Calculated properties

According to AM05, Y₄Hf₃Zr₃O₁₈ (No. 8) (remark: doubtful: it includes the strain energy of another functional's geometry) has a formation energy from the elements of -3.34 eV/atom.
According to r2SCAN+D3(BJ), C₂₆H₁₂Cl₄GaSe₁₄ (No. 11) has a ρ of 2.875 g/cc, an avg. NN distance r_NN of 1.446 Å, a lattice constant a of 7.250 Å, a b of 34.86 Å, a lattice constant c of 7.901 Å and an interaxial angle β in the conventional cell of 108.3 deg.
According to DFT (r2SCAN), La2MnRu3As4 (P-4m2) has a ρ of 8.225 g/cc, an avg. NN distance r_NN of 2.637 Å, a lattice constant a of 4.330 Å, a lattice constant c of 10.07 Å and an average distance from the Ru site to the atoms in its nearest-neighbour shell of 2.493 Å.
According to HSE06+D3, C₆H₅FN₂ (No. 2) has a calculated direct gap E_g,dir of 4.717 eV.